DFT results

r2SCAN+rVV10 gives IrTe7Cl7 in P-1 a Cl 3p orbital occupancy per atom of 5.4 and a barycentre of the filled part of the Cl 3p band referenced to the valence band edge Ev of -2.67 eV.

r2SCAN gives BaAu2GaGe in I-4m2 a Ga 4p orbital occupancy per atom of 2.3, a centroid of the occupied Ga 4p PDOS (EF = 0) of -3.18 eV, a Ge 4s orbital occupancy per atom of 1.7, a centroid of the occupied Ge 4s PDOS (EF = 0) of -8.25 eV, a Ge 4p orbital occupancy per atom of 3.1 and a centroid of the occupied Ge 4p PDOS (EF = 0) of -3.09 eV.

r2SCAN gives nalipoite (NaLi2PO4) a P 3p orbital occupancy per atom of 1.1, a barycentre of the filled part of the P 3p band referenced to the valence band edge Ev of -4.52 eV, an O 2p orbital occupancy per atom of 5.2 and a barycentre of the filled part of the O 2p band referenced to the valence band edge Ev of -2.19 eV.

r2SCAN+U predicts that NiSc2B4O10 in P21/c has an O 2p orbital occupancy per atom of 4.9 and a barycentre of the filled part of the O 2p band referenced to the valence band edge Ev of -3.84 eV.

r2SCAN+U predicts that Fe2(SeO3)3·H2O in P21/c has an O 2p orbital occupancy per atom of 5.0 and a barycentre of the filled part of the O 2p band referenced to the valence band edge Ev of -2.91 eV.

r2SCAN+rVV10 predicts that Ba2Sn3Bi2 in C2/m has a Ba 5p orbital occupancy per atom of 6.0, a centroid of the occupied Ba 5p PDOS (EF = 0) of -14.19 eV, a Sn 5s orbital occupancy per atom of 1.7, a centroid of the occupied Sn 5s PDOS (EF = 0) of -7.00 eV, a Sn 5p orbital occupancy per atom of 2.8 and a centroid of the occupied Sn 5p PDOS (EF = 0) of -2.66 eV.

r2SCAN gives Sc3TiRu4 in P4/mmm a Sc 3d orbital occupancy per atom of 1.8, a centroid of the occupied Sc 3d PDOS (EF = 0) of -1.83 eV, a Ti 3d orbital occupancy per atom of 2.7, a centroid of the occupied Ti 3d PDOS (EF = 0) of -2.11 eV, a Ru 4d orbital occupancy per atom of 7.5 and a centroid of the occupied Ru 4d PDOS (EF = 0) of -1.86 eV.

r2SCAN+rVV10 gives Cs2PdICl3 in Amm2 a Cs 5p orbital occupancy per atom of 6.0, a barycentre of the filled part of the Cs 5p band referenced to the valence band edge Ev of -7.06 eV, a Pd 4d orbital occupancy per atom of 8.9, a barycentre of the filled part of the Pd 4d band referenced to the valence band edge Ev of -1.62 eV, an I 5p orbital occupancy per atom of 5.4 and a barycentre of the filled part of the I 5p band referenced to the valence band edge Ev of -1.21 eV.

r2SCAN gives BaGa(BO3)F2 in P63/m a B 2p orbital occupancy per atom of 1.0, a barycentre of the filled part of the B 2p band referenced to the valence band edge Ev of -3.65 eV, an O 2p orbital occupancy per atom of 5.0, a barycentre of the filled part of the O 2p band referenced to the valence band edge Ev of -2.08 eV, a F 2p orbital occupancy per atom of 5.7 and a barycentre of the filled part of the F 2p band referenced to the valence band edge Ev of -2.34 eV.

r2SCAN+rVV10 predicts that C13H17ClN4O in P-1 has a N 2p orbital occupancy per atom of 3.5, a barycentre of the filled part of the N 2p band referenced to the valence band edge Ev of -5.67 eV, a Cl 3p orbital occupancy per atom of 5.7 and a barycentre of the filled part of the Cl 3p band referenced to the valence band edge Ev of -0.86 eV.

r2SCAN predicts that AgGa5Al4 in C2/m has an Ag 4d orbital occupancy per atom of 9.7, a centroid of the occupied Ag 4d PDOS (EF = 0) of -5.97 eV, a Ga 4s orbital occupancy per atom of 1.2, a centroid of the occupied Ga 4s PDOS (EF = 0) of -5.80 eV, a Ga 4p orbital occupancy per atom of 2.0 and a centroid of the occupied Ga 4p PDOS (EF = 0) of -3.93 eV.

r2SCAN+rVV10 gives Rb5K3H8 in R-3m a Rb 4p orbital occupancy per atom of 6.0, a barycentre of the filled part of the Rb 4p band referenced to the valence band edge Ev of -10.43 eV, a K 3p orbital occupancy per atom of 6.0, a barycentre of the filled part of the K 3p band referenced to the valence band edge Ev of -13.09 eV, a H 1s orbital occupancy per atom of 1.6 and a barycentre of the filled part of the H 1s band referenced to the valence band edge Ev of -0.47 eV.

r2SCAN predicts that SmCuSn in P63mc has a Sn 5p orbital occupancy per atom of 3.2 and a centroid of the occupied Sn 5p PDOS (EF = 0) of -2.49 eV.

r2SCAN gives Li7Nb8O24 in P1 a Nb 4d orbital occupancy per atom of 2.5, a barycentre of the filled part of the Nb 4d band referenced to the valence band edge Ev of -3.31 eV, an O 2p orbital occupancy per atom of 4.9 and a barycentre of the filled part of the O 2p band referenced to the valence band edge Ev of -1.91 eV.

r2SCAN predicts that FeCo2Ni in P4/mmm has a Fe 3d orbital occupancy per atom of 6.7, a centroid of the occupied Fe 3d PDOS (EF = 0) of -3.16 eV, a Co 3d orbital occupancy per atom of 7.8, a centroid of the occupied Co 3d PDOS (EF = 0) of -2.72 eV, a Ni 3d orbital occupancy per atom of 8.8 and a centroid of the occupied Ni 3d PDOS (EF = 0) of -2.26 eV.

r2SCAN gives Zr3PdAl3Si2 in P-62m a Zr 4d orbital occupancy per atom of 3.2, a centroid of the occupied Zr 4d PDOS (EF = 0) of -2.44 eV, a Pd 4d orbital occupancy per atom of 9.3, a centroid of the occupied Pd 4d PDOS (EF = 0) of -4.66 eV, an Al 3p orbital occupancy per atom of 2.2 and a centroid of the occupied Al 3p PDOS (EF = 0) of -3.94 eV.